Calculated properties

BN in F-43m, vacancy of B next to interstitial H, charge 0, C3v symmetry; RPBE at r2SCAN's lattice; hydrogen–nitrogen bond distance in the defect center 1.028 Å; H···N distance from the defect H atom to the nearest acceptor it points toward 1.999 Å